Calculated properties

Task: estimate the GGA-PBEsol result for ordered Mg0.25Cd0.25Zn0.375Hg0.125Te (Cm, monoclinic).
Answer: E_mix (ref. MgCdHg2Te4 and MgCdZn2Te4, both Pmm2) 0.891 meV per atom